Computed values

Within G0W0@ωB97X-D3(BJ)//ωB97X-D3(BJ), gaseous GaMe2(OH) (name: hydroxodimethylgallium) is found to have a binding energy of occupied level 1 (counted from the highest, with levels of like energy grouped) of 10.2 eV.
gaseous CuC14H25N2O in the saturated vapor over solid Cu2(C14H25N2O)2 (C14H25N2O has SMILES COC(=NC1CCCCC1)[N-]C1CCCCC1) (molecular crystal, space group P21/c, 2 formula units per primitive cell) was studied in r²SCAN+rVV10//rev-vdW-DF2 (remark: the same calculation in rev-vdW-DF2 missed its lab check on differences between like compounds; melting and decomposition are ignored; a very soft mode may overstate the entropy and pressure), where its mole fraction (at the temperature where the vapor pressure is 1 Torr) equals 4.6e-17.
A Ga atom (bonded to 4 O; 3.95 Å from the defect) at interstitial H (charge -1; as a hydroxyl; nearest metals Zn at 2.4 Å, In at 2.6 Å, Ga at 2.6 Å, Ga at 2.6 Å and Zn at 2.7 Å) in amorphous In-Ga-Zn oxide (In:Ga:Zn = 1:3:6) was studied in DFT-r2SCAN (remark: not checked against measurements; a learned potential made the glass; metals trap two of the electrons, and in HSE06 such forms are almost never as stable as charge +1; without the cell's charged background, about 0.2 eV higher per unit of positive charge; with the core hole its sign may differ), where its initial-state Ga 1s binding-energy shift (relative to its element's mean in the defect-free film) equals 0.06 eV and its initial-state Ga 1s binding-energy shift (relative to the same atom without the defect) equals -0.22 eV.
Within r²SCAN-D4/SMD//B3LYP-D4, Ga–As bond cleavage in GaCl2(H2O)-AsH2 (a cluster model of GaAs) by HBr in aqueous solution (3 further explicit waters, etchant at 1 mol/L, its parts already together, an alternative to the lowest path found, a path on which the metal first binds the new group) (remark: this method missed its lab check; the metal has fewer neighbors than in many solids, so may react far more easily than its film; the metal may hold too few waters; ωB97M-V's barriers on metals are below measured ones) is found to have a Gibbs energy barrier at 25 °C (largest rise from the reactants or any minimum reached first) of 35.0 kJ/mol.
Within RPBE on r²SCAN+rVV10 geometries, a shorted metal-ferroelectric-metal structure of Pca2_1 Hf0.5Zr0.5O2(001) with W(110) as top and bottom electrodes (8 cation planes thick, ordered alloy, bcc W strained to fit the film, abrupt single-domain model, polarization counted from cubic fluorite, with Nb in place of the metal of the electrode's first plane at its top interface) (remark: not checked against measurements) is found to have a difference between the polarities in the two interfaces' mean electron barrier (polarized up minus down) of -0.24 eV and an energy difference between the polarities (polarized up minus down) of 0.67 J/m².
Within RPBE, Br at a vacancy trap site in Co [Fm-3m] (ferromagnetic, vacancies in equilibrium, under 1 bar of Br2, if no compound forms) (remark: not checked against measurements) is found to have a log10 of the solubility in Br atoms per host atom (100 °C) of -46.4, a log10 of the solubility in Br atoms per host atom (400 °C) of -27.4 and a log10 of the solubility in Br atoms per host atom (800 °C) of -18.6.
hexagonal 2H-MoS2 (P63/mmc) with S sites 2.08% occupied by F (7.7×10²⁰ dopants/cm³) (bulk layered crystal, periodic array of neutral dopants, at the undoped r2SCAN+rVV10 lattice, site symmetry m, no spin-orbit coupling) was studied in TASK on r²SCAN+rVV10 geometries (remark: not checked against measurements; another form is close in energy, and other methods may prefer it), where its share of the conduction band edge on F equals 0.5 % and its spin splitting of the conduction band edge (minority minus majority) equals -0.011 eV.
A C atom (bonded to 2 H, C and Si) of intact adsorbed Si(nPr)(OMe)3 on hydroxylated anatase TiO2(001) slab with 4.7 terminally bound OH per nm² of surface (coverage 0.78 per nm²) was studied in r²SCAN ΔSCF on r²SCAN+rVV10 geometries (remark: not checked against measurements; the real surface's full reconstruction is left out), where its core-level C 1s binding-energy shift (relative to C bonded to 2 H, C and Si in gaseous Si(nPr)(OMe)3) equals -0.31 eV, its initial-state part of the C 1s shift (relative to C bonded to 2 H, C and Si in gaseous Si(nPr)(OMe)3) equals 0.82 eV and its final-state (screening) part of the C 1s shift (relative to C bonded to 2 H, C and Si in gaseous Si(nPr)(OMe)3) equals -1.13 eV.
O on Sb's site in zinc-blende GaSb [F-43m] (charge +1, C3v symmetry, atom: the defect's O, with 3 Ga as neighbours) was studied in DFT-r2SCAN, where its single-atom (Einstein) wavenumber (stiffest axis, with all other atoms held) equals 359 cm-1, its single-atom (Einstein) wavenumber (middle axis, with all other atoms held) equals 357 cm-1 and its single-atom (Einstein) wavenumber (softest axis, with all other atoms held) equals 238 cm-1.
gaseous CrO2(OH)(OtBu) (name: (tert-butoxo)(hydroxo)dioxochromium) was studied in ωB97X-D3(BJ), where its Hirshfeld charge on the Cr atom equals 0.79 e, its Hirshfeld charge on each lone O on the central Cr equals -0.30 e, its Hirshfeld charge on the hydroxo ligand equals -0.15 e and its Hirshfeld charge on the tert-butoxo ligand equals -0.05 e.
interstitial O in a non-crystalline In-Ga-Zn mixed oxide (In:Ga:Zn = 1:2:1 by moles of metal) (mean over sites) was studied in DFT-HSE06 (remark: a learned potential made the glass; not checked against measurements; it may sooner change its charge at most sites; a lower hop is often missed), where its lowest single-hop barrier (charge 0, the O-O bond passes to another pair of O) equals 1.55 eV.
Within HSE06 + one-dimensional multiphonon theory, Ga on As's site next to a vacancy of As in zinc-blende GaAs [F-43m] (net spin 0 μB at charge +1 and 1 μB at charge 0, in a metastable form at charge 0) (remark: from an extrapolated curve; other routes probably dominate; such values missed their lab check badly, and real capture can be far faster) is found to have a direct multiphonon capture cross-section at 300 K (electron capture at charge +1) of 6e-15 cm², a direct multiphonon capture cross-section at 150 K (electron capture at charge +1) of 1.2e-14 cm², a direct multiphonon capture cross-section at 450 K (electron capture at charge +1) of 3.8e-15 cm², a direct multiphonon capture coefficient at 300 K (electron capture at charge +1) of 2.9e-07 cm³/s and an activation energy of the capture cross-section near 300 K (electron capture at charge +1) of -0.03 eV.
Rh growth on Rh(211) by thermal ALD with successive exposures to Rh(hexafluoroacetylacetonate)(CO)2, O2 and H2 (doses: 10 Pa for 2 s then 100 Pa for 10 s then 100 Pa for 10 s, with 5 s purges, hfac: hexafluoroacetylacetonate) was studied in a mean-field microkinetic model on optB88-vdW//rev-vdW-DF2 (worse than guessing on published processes) (remark: this model missed its lab check; every site acts as a step edge in the model; the precursor already loosens a ligand as it lands; the model has no sink for the precursor's carbon, so any that stays limits growth; saturation is unsure, as dense layers rebuild the surface; the window has gaps), where its lowest temperature of the ALD window (scanned from 50 to 400 °C) equals 50 °C.
Within r²SCAN molecular dynamics, a recoiling Al atom in AlAs [F-43m] (bonded to 4 As, 144-atom cell at 0 K, kicked about 3° off [-1-1-1], 68° from pointing at a bonded neighbour, on a line that passes 2.1 Å from the As atom 4.2 Å ahead) (remark: not checked against measurements; from the kinematics of one head-on collision with a free atom) is found to have a minimum Xe ion energy to give the threshold recoil (for any lasting damage) of 15.4 eV and a minimum electron energy to give the threshold recoil (for any lasting damage) of 97.5 keV.
Be migration by the vacancy mechanism in Ti2AlN [P63/mmc] (on Al's site, paired with a vacancy of Al) was studied in optB86b-vdW on r²SCAN geometries (remark: not checked against measurements; activation energies built on it missed their lab check), where its migration barrier (within the (001) plane) equals 0.75 eV and its top of the highest hop in which the guest moves (above the lowest guest-vacancy pair) equals 0.70 eV.
Within HSE06 on r²SCAN+rVV10 geometries, layered hexagonal phase of GaN containing beryllium at 25% and hafnium at 25% of the cation sites, constrained to stay flat (stress-free, one quasi-random Ga24Be12Hf12N48 cell) (remark: not checked against measurements) is found to have a highest filled level relative to the wurtzite phase's (aligned at the anions) of 1.01 eV and a lowest empty level relative to the wurtzite phase's (aligned at the anions) of -0.09 eV.
The As_Ge-Si_Ge complex in rutile GeO2 (charge 0, spin 1/2, about C2v symmetry, nucleus: Si with 6 O at 1.78 to 1.86 Å, part of the defect, 2.86 Å from the atom with the most spin) was studied in r²SCAN on HSE06 geometries (remark: this charge is never the stable one; the isotropic part lacks core polarization), where its isotropic ²⁹Si hyperfine coupling a equals -22.4 MHz and its axial ²⁹Si hyperfine coupling b (A∥ = a + 2b) equals 0.25 MHz.
Within rev-vdW-DF2, AlClF2(ads) → AlF2(ads) + Cl(ads) on Al-terminated D023-ZrAl3(110) (remark: this method puts whole depositions too far uphill) is found to have a reaction energy (each species adsorbed separately) of 0.16 eV.
Within HSE06-D3(BJ) on r²SCAN+rVV10 geometries, one H2 molecule on free-standing monolayer h-BN with a triangular 16-atom hole (ten B and six N) whose 12 rim atoms are replaced by O (the relaxed defect's two sides differ, and one is called the upper, in its physisorption well on the upper side) is found to have a calculated gap between the filled and empty levels at Γ (in a periodic sheet of 112 atoms) of 6.05 eV.
Within r²SCAN+rVV10, the band of the antisymmetric C-H stretch of CH3 bonded to C (2 modes per cell) at the reacting site before the step O-Hf(NEtMe)(OH)2* + H2O → O-Hf(OH)3* + HNEtMe (earlier: Hf(NEtMe)4 binds at O-H and loses NEtMe as HNEtMe, then H2O replaces the grafted group's NEtMe with OH, releasing HNEtMe (twice)) on hydroxylated α-cristobalite SiO2(101) (single silanols, 4.9 OH/nm²) (1.6 nm² cell) (remark: such values missed their lab check in r2SCAN+rVV10) is found to have a harmonic wavenumber of the band's lowest mode of 3091 cm-1, a harmonic wavenumber of the band's highest mode of 3101 cm-1, a harmonic wavenumber (as seen by a field normal to the surface) of 3091 cm-1 and a harmonic wavenumber (as seen by a field parallel to the surface) of 3100 cm-1.
Within HSE06 ΔSCF on r²SCAN geometries, the Si_N-Ti_Si complex in β-Si3N4 (charge +1, on the N site with 3 Si at 1.73 Å, atom: Ti with 4 N at 1.86 to 2.50 Å and 1 Si at 2.43 Å, part of the defect) (remark: such values missed their lab check, which had only other elements) is found to have a core-level Ti 2p binding-energy shift (relative to Ti on Si's site at charge 0) of -0.60 eV.
Within rev-vdW-DF2, Al(CH3)3 on Al/Co-terminated CoAl(110) in the presence of preadsorbed PF3 (3.3 × 10¹⁴ cm⁻²) (0.91 nm² cell) (remark: this method missed its lab check on clean surfaces; it may split as it lands) is found to have an adsorption energy (negative if bound) of -0.89 eV.
the elementary step H2O(ads) + O(ads) → 2 OH(ads) on Ir(111) precovered with 9.7 O atoms/nm² (1.03 nm² cell) was studied in r²SCAN+rVV10//rev-vdW-DF2 (remark: not checked against measurements; the layer rearranges into a higher form than its reference, and a lower one may exist; the search may have missed a lower arrangement of the layer), where its reaction energy (each species adsorbed separately) equals 0.24 eV.
Within r²SCAN+rVV10, a single Au adatom at a square-microfacet (A-type) step on the Pt(111) surface (remark: this method missed its lab check on metal adatoms; the slab's magnetism may be an artefact) is found to have an adsorption energy at the step's foot, from the free atom (negative if bound) of -4.021 eV.
An In atom (neighbours O at 2.07, 2.09, 2.11, 2.13 and 2.36 Å; nearest metal In at 3.26 Å; 1.96 Å from the defect) at an O vacancy with one H 3.2 Å away (charge 0; as H on metal; the missing O was bonded to 4 In; the metals nearest to the vacant site are In at 1.9 Å, In at 2.0 Å, In at 2.4 Å, In at 3.8 Å and In at 3.8 Å) in amorphous indium-gallium oxide (3:1 In:Ga) was studied in DFT-r2SCAN (remark: not checked against measurements; a learned potential made the glass; it may ionize in a larger cell; this method's Ga and In couplings were 30 to 70% too small in two measured radicals; the isotropic part lacks core polarization; this form is never the stable one in HSE06), where its isotropic ¹¹⁵In hyperfine coupling equals 442 MHz, its principal ¹¹⁵In hyperfine value (smallest in size) equals 423 MHz, its principal ¹¹⁵In hyperfine value (middle in size) equals 427 MHz and its principal ¹¹⁵In hyperfine value (largest in size) equals 476 MHz.
The reaction Si-O + NH3 → Si-NH2 + H-O of one molecule with one Si-O bond in TiSi2O6 in the amorphous state (at one 1.6 Å bond picked as typical, with the attacked Si bonded to 4 O, and the leaving O to 1 Si and 2 Ti at angles of 100° and 151° to the bond, at the transition state) was studied in r²SCAN+rVV10 (remark: a learned potential made the glass; other bonds change too; the attacked bond doesn't fully break), where its imaginary wavenumber with the rest of the glass held still equals 1241 cm-1, its distance from the attacked Si to the leaving O equals 1.84 Å, its distance from the attacked Si to the molecule's N equals 1.86 Å, its distance from the molecule's N to the transferred H equals 1.25 Å and its distance from the leaving O to the transferred H equals 1.25 Å.
The reaction B2H6(g) → BH3* + BH3(g) (dissociative adsorption; one BH3 stays on the Ga atom) at the two atoms of one dimer (bare Ge and bare Ga) on otherwise hydrogen-covered germanium (001)-(2×1) surface (2.56 nm² cell) was studied in rev-vdW-DF2//r²SCAN+rVV10 (remark: not checked against measurements), where its adsorption energy before reaction (negative if bound) equals -0.31 eV and its reaction energy (from the separated reactants to the separated products) equals 0.73 eV.
Within DFT-r2SCAN, an In atom (bonded to 6 O; 3.08 Å from the defect) at an O vacancy (charge +2; the missing O was bonded to 1 Ga and 3 Zn; nearest metals Zn at 2.4 Å, Zn at 2.5 Å, Zn at 2.6 Å, Ga at 2.7 Å and In at 3.1 Å) in non-crystalline In–Ga–Zn oxide with [In]:[Ga]:[Zn] = 3:2:1 (remark: such values missed their lab check, which had only other elements; a learned potential made the glass) is found to have a quadrupole coupling C_Q of ¹¹⁵In of 292 MHz and a field-gradient asymmetry η of 0.86.
Within r²SCAN + T-matrix and Boltzmann transport, Co_Si in 3C-SiC [F-43m] (neutral, 1 unpaired electron, 1e20 defects/cm³) (remark: this method missed its lab check; leaves out scattering by the defect's spin or reorientation; rough, as its spin state depends on the k-points; rough, as a distortion around the defect is nearly unstable) is found to have a mean phonon-defect scattering rate from the force-constant change alone (2 THz) of 1900 ns⁻¹, a mean phonon-defect scattering rate from the force-constant change alone (3 THz) of 470 ns⁻¹, a mean phonon-defect scattering rate from the force-constant change alone (4 THz) of 230 ns⁻¹, a mean phonon-defect scattering rate from the force-constant change alone (6 THz) of 140 ns⁻¹, a mean phonon-defect scattering rate from the force-constant change alone (8 THz) of 110 ns⁻¹ and a mean phonon-defect scattering rate from the force-constant change alone (12 THz) of 64 ns⁻¹.
B_i in zinc blende ZnS [F-43m] was studied in DD-RSH-CAM (remark: a lower state may be missing; a further charge may be stable; this method missed its lab check), where its highest stable charge equals 3 e and its lowest stable charge equals -1 e.
Within r²SCAN+rVV10, a free-standing (001) film of 6 cation layers cut from antipolar orthorhombic (Pbca) ZrO2 (indexed on a 10.1 × 5.3 × 5.1 Å cell, bare, doped with 1 Ti for Zr per 53 Å² cell, dopants in the middle layers) (remark: not checked against measurements) is found to have a mean effective coordination number of Ti of 6.3, a mean bond length of Ti of 2.042 Å, a mean Bader charge of Ti of 2.35 e and a mean change in the bond vectors far from the dopants of 0.01 Å.
Within DFT-HSE06, interstitial H near the interface of amorphous Al2O3 on ZnO(11-20) (1.8 Å into the amorphous Al2O3 from interface 1, bonded to 1 O at charge +1, bonded to 1 Al at charge -1) (remark: one site in one model; not converged with the cell's size; this method missed its lab check) is found to have an effective correlation energy U (charge 0) of -3.86 eV.